Simulation summary

Calculations on Pt7AuBi2Sb2 (I4/mmm) with DFT-r2SCAN yield a total DOS at the Fermi energy calculated with SOC of 0.53 per eV per atom.